Computed values

non-crystalline SiO₂ with an areal fluorine density of 4.1 atoms nm⁻², reaction HfCl4 → HfCl3* + Cl* (opening one of the surface's Si-O bonds), 1.45 nm² cell
functional: optB88-vdW//r2SCAN+rVV10
remark: r2SCAN+rVV10 missed its lab check on barriers; one patch of a glass that a learned potential made; the slab has a lower form
activation barrier (from the adsorbed state): 1.18 eV
transition-state energy (relative to the separated reactants): 0.47 eV

Cl-covered Si(001)-2×1, strained by −1.5% in its plane, reaction GeH4(g) + Cl* → H* + GeH3Cl(g) (exchange with a surface group; the two bonds swap partners) at a surface Si atom, 2.29 nm² cell
functional: ωB97M-V//r2SCAN+rVV10 with a CCSD(T) cluster correction
remark: not checked against measurements
activation barrier (from the adsorbed state): 1.85 eV
transition-state energy (relative to the separated reactants): 1.69 eV
reverse barrier (from the adsorbed products): 1.48 eV